Computed values

We ran vdW-DF2 on the (110) surface of Ca2Ti2SnO8 (C2/m) (10.5 Å film) and found that its CBM depth below vacuum is 3.60 eV.
When Ti3Ge2 (P4/mbm) is calculated with WC, the calculated energy band gap is 0.00 eV.
When Zn₃Pd₈P₂ (Cmmm, #65) is calculated with PET-OMAD-S (machine-learned potential) (remark: doubtful: it relaxed to a cell whose proportions differ from the given one's by over 8%; without LO-TO splitting), the highest-frequency Γ mode without LO–TO splitting is 325 cm⁻¹.
When gallium substituting for iron (GaFe) in Al₆Fe (Cmcm, #63) (1 in 4) is calculated with DFT-r2SCAN, the unit-cell parameter a is 7.500 Å, the unit-cell parameter b is 6.465 Å, the cell parameter along the c axis is 8.746 Å, the mean dopant–neighbour distance over the 10 closest atoms is 2.685 Å and the change in cell volume per atom is 3.590 %.
Measurements on undoped UO3 (phase not stated) find a band gap of 2.3 eV. We ran HISS on Se substituting for O (site 1 of 3) in UO3 (P212121) (1 in 24) and found that its calculated widest band gap in the vicinity of the Fermi level is 2.720 eV and its calculated electronic gap between occupied and empty levels is 2.720 eV.
When the (11-20) surface of Ge9C (R3m) (7.8 Å film) is calculated with PET-OMAD-S (machine-learned potential), the surface energy is 0.85 J/m².
Experimentally, undoped ZnO (hexagonal) has a band gap of 3.3 eV (4 K, direct). We ran DFT-HSE06 on a neutral Zn vacancy in ZnO (Pbca) (32-atom cell) and found that its calculated widest band gap in the vicinity of the Fermi level is 2.092 eV, its calculated electronic gap between occupied and empty levels is 0.232 eV, its total spin moment per cell is 2 μB and its maximum site-projected spin moment is 0.490 μB.
We ran HSEsol on a neutral selenium vacancy (VSe) (next to 2 Sb and 1 Sc) in a sheet of ScSbSe₂Te (30-atom cell) (remark: doubtful) and found that its IP is 4.62 eV.
When Ti4TaRu3Cu2 (Cm) is calculated with DFT-r2SCAN, the average DOS within approximately ±0.4 eV of the Fermi level is 0.618 states/eV per atom.
When a tetragonal NbCeO₄(001) slab (5.6 Å film) is calculated with DFT-PBEsol, the spin polarization ratio near the Fermi energy is 99.93 % and the maximum site-projected spin moment is 0.935 μB.
When an ordered Hg₀.₅Zn₀.₅S₀.₇₅Se₀.₂₅(010) slab (Cm, #8) (8.0 Å film) is calculated with SevenNet-0 (machine-learned potential), the surface energy is 0.20 J/m².
We ran DFT-r2SCAN on Ca2AuP (Cm) and found that its bulk modulus B is 40 GPa.
When Al₄NiCo₂Ru (C2, #5) is calculated with DFT-HSE06, the average DOS within approximately ±0.4 eV of the Fermi level is 0.213 states/eV per atom, the spin polarization ratio near the Fermi energy is 12.85 % and the maximum site-projected spin moment is 1.288 μB.
We ran DFT-HSE06 on a La₃PAs₂(001) slab (Immm, #71) (12.9 Å film) (remark: doubtful: this k-mesh is coarse for a metal) and found that its IP is 3.63 eV.
We ran DFT-r2SCAN on Sr2HfS4 (Pbam) and found that its directionally averaged hole effective mass (harmonic mean) is 0.642 m0.
When the (001) surface of Y2Pt2In3 (C2/m) (6.8 Å film) is calculated with DFT-PBEsol, the average DOS within approximately ±0.2 eV of the Fermi level is 0.640 states/eV per atom.